Crystal & Symmetry & Theory & Remark & Energy relative to the composition-weighted average of YSCl and YSeCl in their Pmmn forms [meV per atom] \\
\hline
Y$_4$Se$_3$SCl$_4$ & Fmm2 & r²SCAN & doubtful: it includes the strain energy of another functional's geometry & 3.347 \\